We ran r2SCAN+rVV10 on CuNaSe (space group P4/nmm) and found that its shear modulus is 25 GPa and its Young's modulus is 63 GPa.

We ran DFT-r2SCAN on aluminum thiophosphate (AlPS4) (space group P-42c) and found that its shear modulus is 9 GPa and its Young's modulus is 22 GPa.

We ran r2SCAN+rVV10 on Cs2CuBr2Cl2 (space group I4/mmm) and found that its shear modulus is 6 GPa and its Young's modulus is 15 GPa.

We ran DFT-r2SCAN on ScNbO4 (space group P21/c) and found that its shear modulus is 101 GPa and its Young's modulus is 260 GPa.

We ran DFT-r2SCAN on Ir4NiLa (space group P-6m2) and found that its shear modulus is 92 GPa and its Young's modulus is 244 GPa.

We ran DFT-PBE on MgDy (space group Pm-3m) and found that its shear modulus is 20 GPa and its Young's modulus is 51 GPa.

When Y2Se3 (space group Pnma) (no spin) is calculated with DFT-r2SCAN, the shear modulus is 37 GPa and the Young's modulus is 95 GPa.

When Ru7Sc4SiAs5 (space group I4mm) is calculated with DFT-r2SCAN, the shear modulus is 108 GPa and the Young's modulus is 271 GPa.

We ran DFT-r2SCAN on HoAu3 (space group Pmmn) and found that its shear modulus is 24 GPa and its Young's modulus is 68 GPa.

When PdCsF5 (space group P-1) is calculated with r2SCAN+rVV10, the shear modulus is 11 GPa and the Young's modulus is 29 GPa.

When MgYbC3 (space group C2/m) is calculated with DFT-r2SCAN, the shear modulus is 30 GPa and the Young's modulus is 80 GPa.

We ran DFT-r2SCAN on Ir5WP (space group P4/mmm) and found that its shear modulus is 172.9 GPa and its Young's modulus is 442 GPa.

We ran DFT-PBE on zirconium monogermanide (ZrGe) (space group Pnma) and found that its shear modulus is 71 GPa and its Young's modulus is 179 GPa.

We ran DFT-PBE on Ni2Y (space group Fd-3m) (treated as non-magnetic) and found that its shear modulus is 47 GPa and its Young's modulus is 125 GPa.

When FeCrO4H2 (space group Pm) is calculated with r2SCAN+rVV10, the shear modulus is 100 GPa and the Young's modulus is 249 GPa.

When ScLiCs2Cl6 (space group P-3m1) is calculated with r2SCAN+rVV10, the shear modulus is 10.1 GPa and the Young's modulus is 26 GPa.

We ran DFT-PBE on BeNbB (space group P-6m2) and found that its shear modulus is 210 GPa and its Young's modulus is 482 GPa.

We ran r2SCAN+U on ScFeO3 (space group Pnma) and found that its shear modulus is 90 GPa and its Young's modulus is 235 GPa.

When double perovskite YBa2SbO6 is calculated with DFT-r2SCAN, the shear modulus is 86 GPa and the Young's modulus is 216 GPa.

We ran DFT-r2SCAN on AuGaBi (space group Cmce) and found that its shear modulus is 14 GPa and its Young's modulus is 39 GPa.

When PbPd2Gd (space group Fm-3m) is calculated with DFT-r2SCAN, the shear modulus is 17.1 GPa and the Young's modulus is 49 GPa.

When lead hexachloroplatinate (PbPtCl6) (space group R-3) is calculated with r2SCAN+rVV10, the shear modulus is 13 GPa and the Young's modulus is 35 GPa.

When NpCuFrTe3 (space group Cmcm) is calculated with r2SCAN+rVV10, the shear modulus is 16 GPa and the Young's modulus is 39 GPa.

When Fe2TeSe3 (space group Pm) is calculated with DFT-r2SCAN, the shear modulus is 91 GPa and the Young's modulus is 216 GPa.